Task: estimate the GGA-PBEsol result for InSnBi [F-43m, no. 216] (lattice parameters set to AgSnBi values).
Answer: DOS within ~0.2 eV of E$_F$ 0.574 states/eV per atom and average Fermi velocity 11.07 10⁵ m/s

Task: estimate the r²SCAN result for Ti$_5$Al$_2$ [C2/m, no. 12] (external pressure of 6 GPa) (remark: without LO-TO splitting).
Answer: ω$_{max}$(Γ) 351 cm^-1

Task: estimate the GGA-PBEsol result for Ag$_4$Mg$_2$InGa [P4/mmm, no. 123].
Answer: Debye characteristic temperature from elastic data 239.3 K

Task: estimate the GGA-PBEsol result for Sc$_2$Zn$_3$Al [Cm, no. 8].
Answer: frequency of the lowest Γ-point optical mode (negative values denote imaginary frequencies) 47.38 cm^-1, λ 0.566 and mean free path l$_e$ of conduction electrons at room temperature 3.950 nm

Q: What does HSE12 give for LiCu2BiS4 [I-42m]?
A: The frequency of the lowest Γ-point optical mode (negative values denote imaginary frequencies) is 70.09 cm^-1.

Task: estimate the GGA-PBEsol result for AgInTe2 [I-42d] (+0.75% uniaxial strain along [110]).
Answer: frequency of the lowest Γ-point optical mode (negative values denote imaginary frequencies) 30.61 cm^-1

Q: What does DFT-LDA give for CoPt$_3$Al$_4$ [R3, no. 146] (external pressure of 6 GPa)?
A: The calculated bandgap energy is 0.00 eV.

Task: estimate the HSE result for Sc$_3$Ir$_2$Ag [Cmmm, no. 65] (remark: doubtful: it includes the strain energy of another functional's geometry).
Answer: formation enthalpy -0.90 eV atom⁻¹

Q: What does GGA-PBEsol give for Cs2AuCdI [P4/nmm] (at 6 GPa) (remark: without LO-TO splitting)?
A: The ω$_{max}$(Γ) is 138 cm^-1.

Q: What does HSE give for Sr3Ga3Ge2SbO14 [P321] (+1.5% biaxial strain in the (0001) plane)?
A: The calculated minimum direct band gap is 5.055 eV.

Task: estimate the MACE-MPA-0 (machine-learned potential) result for TiTa$_5$Pt$_2$ [P-4m2, no. 115] (remark: without LO-TO splitting).
Answer: ω$_{max}$(Γ) 198 cm^-1

Task: estimate the AM05 result for SnS$_2$ (tin disulfide) [Pbcn, no. 60].
Answer: formation enthalpy -0.18 eV atom⁻¹
When SnS2 (P-3m1) is measured, the formation enthalpy is -167 kJ/mol (298 K).

Task: estimate the r²SCAN+D3(BJ) result for In$_3$BN$_2$P$_2$ [P3m1, no. 156].
Answer: DOS within ~0.2 eV of E$_F$ 0.088 states/eV per atom

Task: estimate the GGA-PBEsol result for Mg2Cd3S5 [R3m].
Answer: low-frequency dielectric constant 8.3

Task: estimate the r²SCAN+D3(BJ)-ATM result for GaAlS3 [Cc] (+1.5% uniaxial strain along [001]).
Answer: frequency of the lowest Γ-point optical mode (negative values denote imaginary frequencies) 83.60 cm^-1, direction-averaged optical dielectric constant 5.009 and n$_∞$ (orientational average) 2.238

Task: estimate the HSE result for Mg$_2$Cd$_2$HgSeTe$_4$ [Cm, no. 8] ((010) biaxial strain, ε = -2%).
Answer: volume 32.6 A^3/atom